Simulation summary

formula & symmetry & system & method & remark & result \\
\hline
gadolinium iron borate (GdFe$_{3}$(BO$_{3}$)$_{4}$) & P3$_{1}$21 & - & r2SCAN+U & - & formation energy per atom -2.49 eV atom⁻¹ \\
TlBiF$_{4}$ & P2$_{1}$/m & - & HSE06 & - & calculated lowest direct bandgap 4.93 eV \\
MgZr(SO$_{4}$)$_{3}$ & R$\bar{3}$ & - & r2SCAN+rVV10 & - & formation energy per atom -2.13 eV atom⁻¹ \\
Mg$_{4}$Hg$_{11}$CrS$_{16}$ & I$\bar{4}$2m & - & r2SCAN+rVV10 & the magnetic order is undecided & total magnetic moment per atom 0.12 μ_B/atom \\
Ca$_{2}$Pd$_{12}$Ge$_{7}$ & P$\bar{6}$ & (12$\bar{3}$1) surface plane, slab: large & r2SCAN & - & r²SCAN adsorption energy of H -0.53 eV; r²SCAN adsorption energy of S -1.262 eV; r²SCAN adsorption energy difference ΔE_H* − ΔE_S* 0.73 eV \\
HgCdTeSe & Cc & - & r2SCAN+rVV10 & - & total magnetic moment per atom 0.00 μ_B/atom \\
CaMo5O8 & P21/c & neutral Mo vacancy & r2SCAN & - & net magnetic moment of the vacancy supercell relative to the pristine supercell 0.00 μB \\
LiZr31Ga16 & Fmm2 & - & r2SCAN & the magnetic order is undecided & total magnetic moment per atom 0.00 μ_B/atom \\
magnesium zirconate (MgZrO$_{3}$) & R$\bar{3}$ & ion: H, by: interstitial, directions: 3 & a learned potential (on structures that it relaxed and DFT didn't) & - & 3D migration barrier of interstitial H (machine-learning potential) 0.628 eV \\
natisite-type lithium titanium silicate & - & - & r2SCAN & - & D$_{calc}$ 3.11 g/cm3; energy relative to competing phases -16 meV/atom; E$_{coh}$ 5.92 eV atom⁻¹ \\
TiVO3 & R3c & (11-20) surface & r2SCAN & - & r²SCAN adsorption energy of H -0.70 eV; r²SCAN adsorption energy of N -0.69 eV; r²SCAN adsorption energy difference ΔE_H* − ΔE_N* -0.006 eV \\
Y2Ir2Cu & Immm & (101) surface & r2SCAN & - & work function Φ 2.99 eV \\
Zr2TiO6 & Pbcn & - & r2SCAN & - & degree of cancellation of the positive thermal expansivity contribution by negative-γ phonon modes at room temperature (r2SCAN meta-GGA) 0.00 % \\
BiCoO3 & Pnma & (011) surface & r2SCAN+U & - & E$_{ads}$(NH$_{3}$) on a metal or metalloid ion -0.90 eV \\
LiRh2As & Fm-3m & (110) surface & r2SCAN & - & γ$_{surf}$ 0.98 J m⁻² \\
BaAg$_{2}$GeS$_{4}$ & I$\bar{4}$2m & (001) surface plane & r2SCAN & may be polar & γ$_{surf}$ 0.73 J m⁻² \\